According to PW6B95-D3(BJ)//ωB97X-D3(BJ), the gas-phase reaction between SiH$_3$N(CH$_3$)$_2$ and NH$_2$ yielding SiH$_2$N(CH$_3$)$_2$ and NH$_3$ by abstraction has a ΔH$_{rxn}$ at 298 K of -80.1 kJ/mol.
According to PBE0-D3(BJ)//ωB97X-D3(BJ), the gas-phase reaction SiCl3(CH2CH2CH3) + Si(OH)(CH3)(OSiH3)2 → Si(CH3)(OSiH3)2(OSiCl2(CH2CH2CH3)) + HCl (second reactant: a molecular model of a silanol beside a methyl; surface modeled: a low-k organosilicate) (remark: not checked against measurements) has a ΔH$_{rxn}$ at 298 K of -41.7 kJ/mol.
At the r2SCAN-D4//ωB97X-D3(BJ) level, the gas-phase reaction between SnCl$_2$ and atomic H yielding SnCl and HCl by abstraction shows a ΔH$_{rxn}$ at 298 K of -25.1 kJ/mol.
At the PW6B95-D3(BJ)//ωB97X-D3(BJ) level, the gas-phase reaction MoO2Br2 + B(OH)(OSiH3)2 → MoO(OB(OSiH3)2)(OH)Br2 (second reactant: a molecular model of boron's hydroxyl; surface modeled: silica) (remark: not checked against measurements) shows a ΔH$_{rxn}$ at 298 K of -5.7 kJ/mol.
According to ωB97M-V//PBE0-D3(BJ), the gas-phase reaction CoO → Co + O (remark: not checked against measurements; unsure, as CCSD(T) disagrees) has an enthalpy of reaction at 298 K of 344.8 kJ/mol.
At the r2SCAN+rVV10//PBE0-D3(BJ) level, the gas-phase reaction Pt(CH3)3Cp → Pt(cyclo[CCHCHCHCH])(CH3)2 + CH4 (remark: not checked against measurements) shows an enthalpy of reaction at 298 K of 150.0 kJ/mol.
At the ωB97M-V//ωB97X-D3(BJ) level, MoO$_2$Br$_2$ + H$_2$O → MoO(OH)$_2$Br$_2$ (addition, gas phase) (remark: not checked against measurements) shows a ΔH$_{rxn}$ at 298 K of 2.1 kJ/mol, a molar Gibbs energy change on reaction at 100 °C and a pressure of 1 bar of 57.8 kJ/mol, a molar Gibbs energy change on reaction at 200 °C and a pressure of 1 bar of 72.6 kJ/mol, a molar Gibbs energy change on reaction at 300 °C and a pressure of 1 bar of 87.1 kJ/mol and a molar Gibbs energy change on reaction at 400 °C and a pressure of 1 bar of 101.4 kJ/mol.
According to r2SCAN-D4//PBE0-D3(BJ), the gas-phase reaction AsH3 + NH3 → AsH2(NH2) + H2 (remark: not checked against measurements) has an enthalpy of reaction at 298 K of 54.9 kJ/mol.
According to r2SCAN-D4//PBE0-D3(BJ), the gas-phase reaction SiH3OCH3 → SiH3O + CH3 (remark: not checked against measurements) has an enthalpy of reaction at 298 K of 354.7 kJ/mol.
According to ωB97M(2)//PBE0-D3(BJ), the gas-phase reaction WOBr3 → WOBr2 + Br (remark: not checked against measurements; a ground state's spin is unsure) has an enthalpy of reaction at 298 K of 309.9 kJ/mol.
According to ωB97M-V//PBE0-D3(BJ), the gas-phase reaction SiH4 → SiH2 + H2 has an enthalpy of reaction at 298 K of 235.3 kJ/mol, a Gibbs free energy change of the reaction at 298 K and 1 bar of 196 kJ/mol, a Gibbs free energy change of the reaction at 500 K and 1 bar of 168 kJ/mol and a Gibbs free energy change of the reaction at 700 K and 1 bar of 139 kJ/mol.
According to PBE0-D3(BJ)//ωB97X-D3(BJ), the gas-phase ligand exchange TaBr5 + AlH(CH3)2 → TaHBr4 + Al(CH3)2Br (remark: not checked against measurements) has a ΔH$_{rxn}$ at 298 K of -57.4 kJ/mol.
According to PW6B95-D3(BJ)//ωB97X-D3(BJ), the gas-phase activation of CH$_4$ by Rh(acac)(CO) to give the oxidative-addition product RhH(acac)(CH$_3$)(CO) (acac: acetylacetonate) (remark: the same calculation in ωB97M-V missed its lab check on transition metals' reaction enthalpies; a species has a lower, rearranged form) has a ΔH$_{rxn}$ at 298 K of -17.1 kJ/mol.
According to r2SCAN-D4//ωB97X-D3(BJ), the gas-phase ligand exchange ZnCl2 + Zn(C2H5)2 → Zn(C2H5)Cl + Zn(C2H5)Cl (remark: not checked against measurements) has a ΔH$_{rxn}$ at 298 K of -39.5 kJ/mol.
According to r2SCAN-D4//PBE0-D3(BJ), the gas-phase reaction CH2NH → HCN + H2 (remark: not checked against measurements) has an enthalpy of reaction at 298 K of 58.5 kJ/mol.
At the r2SCAN+rVV10//PBE0-D3(BJ) level, the gas-phase reaction Si(CH3)3(OC(CH3)(CHC(CH3)(O))) → Si(CH3)3(OC(CH2)(CHC(CH3)(O))) + H (remark: not checked against measurements) shows an enthalpy of reaction at 298 K of 353.0 kJ/mol.
At the CCSD(T)//ωB97X-D3(BJ) level, MoOCl$_4$ + HCl → Mo(OH)Cl$_5$ (addition, gas phase) (remark: not checked against measurements) shows a ΔH$_{rxn}$ at 298 K of 98.5 kJ/mol.
At the optB88-vdW//PBE0-D3(BJ) level, the gas-phase reaction N2 → 2 N (remark: not checked against measurements) shows an enthalpy of reaction at 298 K of 972.4 kJ/mol.
According to r2SCAN-D4//ωB97X-D3(BJ), the metathesis reaction TiF$_4$ + BH$_3$ → TiHF$_3$ + BH$_2$F in the gas phase (remark: not checked against measurements) has a ΔH$_{rxn}$ at 298 K of 59.6 kJ/mol.
At the RPBE//PBE0-D3(BJ) level, the gas-phase reaction HCN → CN + H shows an enthalpy of reaction at 298 K of 503.2 kJ/mol.
At the ωB97M-V//PBE0-D3(BJ) level, the gas-phase reaction GaH2(NMe2) → GaH3 + MeN=CH2 (remark: not checked against measurements) shows an enthalpy of reaction at 298 K of 144.2 kJ/mol, a Gibbs free energy change of the reaction at 298 K and 1 bar of 98 kJ/mol, a Gibbs free energy change of the reaction at 500 K and 1 bar of 67 kJ/mol and a Gibbs free energy change of the reaction at 700 K and 1 bar of 37 kJ/mol.
At the ωB97M(2)//PBE0-D3(BJ) level, the gas-phase reaction ZnMe(NiPr2) → ZnMe(NHiPr) + propene (remark: not checked against measurements) shows an enthalpy of reaction at 298 K of 78.7 kJ/mol.
According to CCSD(T)//PBE0-D3(BJ), the gas-phase reaction Zn(NEt2)2 + H2S → Zn(NEt2)(SH) + HNEt2 (remark: not checked against measurements) has an enthalpy of reaction at 298 K of -61.0 kJ/mol.
According to ωB97M-V//ωB97X-D3(BJ), the gas-phase silylation Co(tmeda)Cl2 + Si2H6 → Co(tmeda)(SiH3)Cl + SiH3Cl (tmeda: tetramethylethylenediamine) (remark: not checked against measurements) has a ΔH$_{rxn}$ at 298 K of 57.6 kJ/mol, a molar Gibbs energy change on reaction at 100 °C and a pressure of 1 bar of 54.5 kJ/mol, a molar Gibbs energy change on reaction at 200 °C and a pressure of 1 bar of 53.9 kJ/mol, a molar Gibbs energy change on reaction at 300 °C and a pressure of 1 bar of 53.5 kJ/mol and a molar Gibbs energy change on reaction at 400 °C and a pressure of 1 bar of 53.1 kJ/mol.